Computed values

The (101) face of Bi₂CuTi₄ (space group I4/mcm, No. 140) (8.7 Å slab) was studied in HISS (remark: doubtful: it includes the strain energy of another functional's geometry), where its surface energy equals 1.35 J/m².
Au(Ir) in Ir₂TaZr (space group P4/mmm, No. 123) (1 out of 16) was studied in rMS-RPBEl (remark: doubtful: it includes the strain energy of another functional's geometry), where its substitution energy equals 0.93 eV.
Within HISS, GaPdRuZr (space group I4̄m2, No. 119) is found to have a density of states within about 0.4 eV of the Fermi level of 0.222 states/eV per atom.
Neutral V(Au) in Zn₂AuPt₅ (space group Pbam, No. 55) (32-atom simulation cell) was studied in r²SCAN, where its density of states within about 0.4 eV of the Fermi level equals 0.720 states/eV per atom.
Within GGA-PBEsol, the (101) face of Cu₄U₂As₅ (space group I4/mmm, No. 139) (3.9 Å slab) is found to have a magnetic moment of 0.20 μB per atom.
Within DFT-LDA, Zn₃GeTe₂F₆ (space group C2, No. 5) (remark: doubtful: it includes the strain energy of another functional's geometry) is found to have a formation energy of -1.79 eV per atom.
The (100) face of NbSe₄ (space group P4/mcc, No. 124) (17.6 Å slab) was studied in mBEEF, where its density of states within about 0.2 eV of the Fermi level equals 0.273 states/eV per atom.
Au₃CuCo₃Sc₂ (space group Cm, No. 8) was studied in r²SCAN, where its volume equals 15.3 Å³ per atom.